Simulation summary

With r²SCAN+rVV10, we obtain for a surface Ru atom (bonded to 9 Ru, and to C of the adsorbate; 0.1 Å above the adsorbate-free surface's top heavy atom; one of 2 alike) beside the adsorbed product of the step Co(C5H5)(CO)* → Co(C5H5)* + CO* (earlier: CoCp(CO)2 dissociates at its bond to CO) on adsorbate-free Ru(0001) (0.99 nm⁻² coverage) (remark: not fully relaxed in its magnetic state; may be in another magnetic state; the product may have lower forms) a shortest bond length Ru-Ru of 2.62 Å, a longest bond length Ru-Ru of 2.76 Å and a bond length Ru-C (to the adsorbate) of 1.86 Å.